Calculated properties

Calculations on an O atom (neighbours Ga at 1.81 Å (which has 4 O), Ga at 1.88 Å (4 O), In at 2.18 Å (4 O); 3.3 Å from the defect) at an O vacancy with one H 2.4 Å away (charge 0; as H on metal; the missing O was bonded to 2 In and 1 Zn; the metals nearest to the vacant site are In at 1.9 Å, In at 2.3 Å, Zn at 2.4 Å, In at 3.2 Å and Zn at 3.3 Å) in amorphous InGaZnO4 of low density (5.53 g/cm³) with r²SCAN (remark: not checked against measurements; a learned potential made the glass; this form is never the stable one in HSE06) yield a contact hyperfine parameter for O-17 of -58.4 MHz, a smallest-magnitude principal component of the oxygen-17 hyperfine interaction of -51.7 MHz, a ¹⁷O hyperfine principal value (intermediate in magnitude) of -51.8 MHz and a ¹⁷O hyperfine principal value (largest in magnitude) of -71.7 MHz. Calculations on an O atom (neighbours Ga at 1.86 Å (which has 4 O), Ga at 1.92 Å (3 O), Ga at 1.93 Å (4 O); 2.87 Å from the defect) at an O vacancy holding one H (charge 0; as H on metal; the missing O was bonded to 1 In and 2 Ga; nearest metals Ga at 1.8 Å, Ga at 2.3 Å, Ga at 3.1 Å, In at 3.4 Å and Ga at 3.5 Å) in amorphous phase of In-Ga-Zn-O with 1:2:1 cation stoichiometry with HSE06 on r²SCAN geometries (remark: not checked against measurements; a learned potential made the glass; this form is never the stable one in HSE06) yield a contact hyperfine parameter for O-17 of -70.1 MHz, a smallest-magnitude principal component of the oxygen-17 hyperfine interaction of -59.9 MHz, a ¹⁷O hyperfine principal value (intermediate in magnitude) of -60.2 MHz and a ¹⁷O hyperfine principal value (largest in magnitude) of -90.3 MHz. Calculations on an O atom (neighbours Zn at 1.91 Å (which has 3 O), Zn at 1.94 Å (4 O), Zn at 2.01 Å (4 O), Zn at 2.14 Å (4 O); 3.49 Å from the defect) at an O vacancy holding one H (charge 0; as H on metal; the missing O was bonded to 2 In and 2 Zn; nearest metals In at 2.0 Å, Zn at 2.1 Å, In at 2.2 Å, Zn at 2.2 Å and Zn at 3.5 Å) in amorphous phase of In-Ga-Zn-O with 1:1:2 cation stoichiometry with r²SCAN (remark: not checked against measurements; a learned potential made the glass; this form is never the stable one in HSE06) yield a contact hyperfine parameter for O-17 of -23.5 MHz, a smallest-magnitude principal component of the oxygen-17 hyperfine interaction of -16.2 MHz, a ¹⁷O hyperfine principal value (intermediate in magnitude) of -16.4 MHz and a ¹⁷O hyperfine principal value (largest in magnitude) of -37.7 MHz. With HSE06 on r²SCAN geometries, we obtain for an O atom (neighbours Ga at 1.96 Å (which has 4 O), Ga at 1.98 Å (5 O), Ga at 2.07 Å (6 O), In at 2.28 Å (5 O); 2.75 Å from the defect) at an O vacancy holding one H (charge 0; as H on metal; the missing O was bonded to 3 Ga; nearest metals Ga at 1.8 Å, Ga at 2.1 Å, Ga at 2.1 Å, In at 3.2 Å and Ga at 3.4 Å) in amorphous In-Ga oxide (In:Ga = 1:5) (remark: not checked against measurements; a learned potential made the glass; it may ionize in a larger cell; this form is never the stable one in HSE06) a contact hyperfine parameter for O-17 of -54.6 MHz, a smallest-magnitude principal component of the oxygen-17 hyperfine interaction of -47.5 MHz, a ¹⁷O hyperfine principal value (intermediate in magnitude) of -47.7 MHz and a ¹⁷O hyperfine principal value (largest in magnitude) of -68.6 MHz. Calculations on an O atom (neighbours Zn at 1.93 Å (which has 4 O), Zn at 1.98 Å (4 O), Zn at 2.00 Å (4 O), Zn at 2.02 Å (4 O); 3.18 Å from the defect) at an O vacancy (charge +1; the missing O was bonded to 1 Ga and 2 Zn; nearest metals Ga at 1.6 Å, Zn at 1.9 Å, Zn at 2.1 Å, Ga at 2.9 Å and Zn at 3.4 Å) in amorphous Ga-Zn oxide (Ga:Zn = 1:2) with r²SCAN (remark: not checked against measurements; a learned potential made the glass; this form is never the stable one in HSE06) yield a contact hyperfine parameter for O-17 of -28.3 MHz, a smallest-magnitude principal component of the oxygen-17 hyperfine interaction of -19.2 MHz, a ¹⁷O hyperfine principal value (intermediate in magnitude) of -19.3 MHz and a ¹⁷O hyperfine principal value (largest in magnitude) of -46.5 MHz. With LAK on r²SCAN geometries, we obtain for an O atom (neighbours In at 2.11 Å (which has 5 O), In at 2.11 Å (4 O), In at 2.13 Å (6 O), Zn at 2.23 Å (3 O); 2.64 Å from the defect) at an O vacancy with one H 2.9 Å away (charge 0; as H on metal; the missing O was bonded to 3 In and 1 Zn; the metals nearest to the vacant site are In at 2.1 Å, In at 2.2 Å, Zn at 2.3 Å, In at 2.3 Å and In at 3.6 Å) in amorphous phase of In-Ga-Zn-O with 4:1:1 cation stoichiometry (remark: not checked against measurements; a learned potential made the glass; it may ionize in a larger cell; this form is never the stable one in HSE06) a contact hyperfine parameter for O-17 of -87.0 MHz, a smallest-magnitude principal component of the oxygen-17 hyperfine interaction of -79.0 MHz, a ¹⁷O hyperfine principal value (intermediate in magnitude) of -79.0 MHz and a ¹⁷O hyperfine principal value (largest in magnitude) of -101 MHz. Calculations on an O atom (neighbours Ga at 1.85 Å (which has 4 O), Ga at 1.88 Å (3 O), Ga at 1.90 Å (5 O); 5.4 Å from the defect) at an O vacancy holding one H (charge 0; as H on metal; the missing O was bonded to 3 Ga; nearest metals Ga at 2.0 Å, Ga at 2.1 Å, Ga at 2.1 Å, Ga at 3.0 Å and Ga at 3.2 Å) in amorphous Ga2O3 with LAK on r²SCAN geometries (remark: not checked against measurements; a learned potential made the glass; this form is never the stable one in HSE06) yield a contact hyperfine parameter for O-17 of -45.6 MHz, a smallest-magnitude principal component of the oxygen-17 hyperfine interaction of -35.6 MHz, a ¹⁷O hyperfine principal value (intermediate in magnitude) of -35.8 MHz and a ¹⁷O hyperfine principal value (largest in magnitude) of -65.3 MHz. Calculations on an O atom (neighbours Ga at 1.85 Å (which has 3 O), Zn at 1.97 Å (4 O), Zn at 2.02 Å (4 O), Zn at 2.26 Å (5 O); 2.92 Å from the defect) at an O vacancy with one H 3.4 Å away (charge 0; as H on metal; the missing O was bonded to 1 Ga and 3 Zn; the metals nearest to the vacant site are Ga at 1.6 Å, Zn at 1.9 Å, Zn at 2.4 Å, Zn at 2.5 Å and Zn at 3.3 Å) in amorphous Ga-Zn mixed oxide with a molar Ga-to-Zn ratio of 1:5 with HSE06 on r²SCAN geometries (remark: not checked against measurements; a learned potential made the glass; the structure isn't a minimum in HSE06; this form is never the stable one in HSE06) yield a contact hyperfine parameter for O-17 of -26.3 MHz, a smallest-magnitude principal component of the oxygen-17 hyperfine interaction of -11.3 MHz, a ¹⁷O hyperfine principal value (intermediate in magnitude) of -11.3 MHz and a ¹⁷O hyperfine principal value (largest in magnitude) of -56.3 MHz. Calculations on an O atom (neighbours Zn at 2.01 Å (which has 4 O), In at 2.16 Å (5 O), In at 2.23 Å (5 O), In at 2.31 Å (6 O); 2.75 Å from the defect) at an O vacancy with one H 2.3 Å away (charge 0; as H on metal; the missing O was bonded to 4 In; the metals nearest to the vacant site are In at 1.9 Å, In at 2.3 Å, In at 2.6 Å, In at 2.8 Å and In at 3.5 Å) in amorphous phase of In-Ga-Zn-O with 2:1:1 cation stoichiometry with LAK on r²SCAN geometries (remark: not checked against measurements; a learned potential made the glass; this form is never the stable one in HSE06) yield a contact hyperfine parameter for O-17 of -36.9 MHz, a smallest-magnitude principal component of the oxygen-17 hyperfine interaction of -31.0 MHz, a ¹⁷O hyperfine principal value (intermediate in magnitude) of -31.2 MHz and a ¹⁷O hyperfine principal value (largest in magnitude) of -48.6 MHz. Calculations on an O atom (neighbours Ga at 1.82 Å (which has 4 O), Ga at 1.88 Å (3 O), Ga at 1.90 Å (5 O); 2.89 Å from the defect) at an O vacancy with one H 2.3 Å away (charge 0; as H on metal; the missing O was bonded to 2 Ga and 1 Zn; the metals nearest to the vacant site are Ga at 1.6 Å, Zn at 2.6 Å, Ga at 2.9 Å, Zn at 3.4 Å and Ga at 3.4 Å) in amorphous phase of In-Ga-Zn-O with 2:3:1 cation stoichiometry with LAK on r²SCAN geometries (remark: not checked against measurements; a learned potential made the glass; this form is never the stable one in HSE06) yield a contact hyperfine parameter for O-17 of -68.5 MHz, a smallest-magnitude principal component of the oxygen-17 hyperfine interaction of -57.7 MHz, a ¹⁷O hyperfine principal value (intermediate in magnitude) of -58.0 MHz and a ¹⁷O hyperfine principal value (largest in magnitude) of -89.8 MHz. With LAK on r²SCAN geometries, we obtain for an O atom (neighbours Ga at 1.84 Å (which has 4 O), In at 2.13 Å (4 O), In at 2.19 Å (6 O); 3.82 Å from the defect) at an O vacancy holding one H (charge 0; as H on metal; the missing O was bonded to 2 In and 1 Zn; nearest metals Zn at 1.8 Å, In at 2.2 Å, In at 2.3 Å, Zn at 2.9 Å and Ga at 3.5 Å) in amorphous In-Ga-Zn oxide (In:Ga:Zn = 2:1:2) (remark: not checked against measurements; a learned potential made the glass; it may ionize in a larger cell; this form is never the stable one in HSE06) a contact hyperfine parameter for O-17 of -90.0 MHz, a smallest-magnitude principal component of the oxygen-17 hyperfine interaction of -79.0 MHz, a ¹⁷O hyperfine principal value (intermediate in magnitude) of -79.0 MHz and a ¹⁷O hyperfine principal value (largest in magnitude) of -112 MHz. With r²SCAN, we obtain for an O atom (neighbours Zn at 1.86 Å (which has 4 O), Ga at 1.86 Å (5 O), Ga at 1.88 Å (3 O); 3.26 Å from the defect) at an O vacancy holding one H (charge 0; as H on metal; the missing O was bonded to 2 Ga and 1 Zn; nearest metals Ga at 1.8 Å, Ga at 1.9 Å, Zn at 2.1 Å, Zn at 3.5 Å and In at 3.7 Å) in amorphous In-Ga-Zn oxide (In:Ga:Zn = 1:4:1) (remark: not checked against measurements; a learned potential made the glass; it may ionize in a larger cell; this form is never the stable one in HSE06) a contact hyperfine parameter for O-17 of -75.6 MHz, a smallest-magnitude principal component of the oxygen-17 hyperfine interaction of -64.9 MHz, a ¹⁷O hyperfine principal value (intermediate in magnitude) of -65.1 MHz and a ¹⁷O hyperfine principal value (largest in magnitude) of -96.8 MHz. With HSE06 on r²SCAN geometries, we obtain for an O atom (neighbours Ga at 1.86 Å (which has 4 O), Ga at 1.93 Å (4 O), In at 2.15 Å (5 O); 2.95 Å from the defect) at an O vacancy with one H 3.2 Å away (charge 0; as H on metal; the missing O was bonded to 1 In and 2 Ga; the metals nearest to the vacant site are In at 1.6 Å, Ga at 2.0 Å, Ga at 2.7 Å, Ga at 3.5 Å and In at 3.7 Å) in amorphous In-Ga mixed oxide with a molar In-to-Ga ratio of 1:1 (remark: not checked against measurements; a learned potential made the glass; this form is never the stable one in HSE06) a contact hyperfine parameter for O-17 of -43.9 MHz, a smallest-magnitude principal component of the oxygen-17 hyperfine interaction of -32.8 MHz, a ¹⁷O hyperfine principal value (intermediate in magnitude) of -33.2 MHz and a ¹⁷O hyperfine principal value (largest in magnitude) of -65.6 MHz. With HSE06 on r²SCAN geometries, we obtain for an O atom (neighbours Ga at 1.80 Å (which has 3 O), Ga at 1.85 Å (4 O), In at 2.25 Å (5 O); 5.47 Å from the defect) at an O vacancy holding one H (charge 0; as H on metal; the missing O was bonded to 2 In and 2 Ga; nearest metals Ga at 1.7 Å, Ga at 2.3 Å, In at 2.4 Å, In at 2.6 Å and Ga at 3.6 Å) in amorphous In-Ga mixed oxide with a molar In-to-Ga ratio of 1:2 (remark: not checked against measurements; a learned potential made the glass; it may ionize in a larger cell; this form is never the stable one in HSE06) a contact hyperfine parameter for O-17 of -141 MHz, a smallest-magnitude principal component of the oxygen-17 hyperfine interaction of -122 MHz, a ¹⁷O hyperfine principal value (intermediate in magnitude) of -124 MHz and a ¹⁷O hyperfine principal value (largest in magnitude) of -177 MHz. Calculations on an O atom (neighbours Ga at 1.85 Å (which has 4 O), Zn at 1.94 Å (4 O), In at 2.05 Å (2 O); 3.57 Å from the defect) at an O vacancy holding one H (charge 0; as H on metal; the missing O was bonded to 1 In and 2 Zn; nearest metals Zn at 1.8 Å, Zn at 1.9 Å, In at 2.5 Å, Zn at 2.8 Å and In at 3.0 Å) in amorphous In-Ga-Zn oxide (In:Ga:Zn = 1:1:4) with r²SCAN (remark: not checked against measurements; a learned potential made the glass; this form is never the stable one in HSE06) yield a contact hyperfine parameter for O-17 of -43.0 MHz, a smallest-magnitude principal component of the oxygen-17 hyperfine interaction of -23.4 MHz, a ¹⁷O hyperfine principal value (intermediate in magnitude) of -23.5 MHz and a ¹⁷O hyperfine principal value (largest in magnitude) of -82.1 MHz. With LAK on r²SCAN geometries, we obtain for an O atom (neighbours Ga at 1.90 Å (which has 4 O), Zn at 1.99 Å (3 O), Zn at 2.02 Å (4 O), Zn at 2.12 Å (4 O); 3.71 Å from the defect) at an O vacancy holding one H (charge 0; as H on metal; the missing O was bonded to 2 Ga and 1 Zn; nearest metals Ga at 1.7 Å, Ga at 1.9 Å, Zn at 2.3 Å, Zn at 3.0 Å and Zn at 3.3 Å) in amorphous Ga-Zn mixed oxide with a molar Ga-to-Zn ratio of 1:1 (remark: not checked against measurements; a learned potential made the glass; it may ionize in a larger cell; this form is never the stable one in HSE06) a contact hyperfine parameter for O-17 of -42.0 MHz, a smallest-magnitude principal component of the oxygen-17 hyperfine interaction of -37.3 MHz, a ¹⁷O hyperfine principal value (intermediate in magnitude) of -37.5 MHz and a ¹⁷O hyperfine principal value (largest in magnitude) of -51.0 MHz.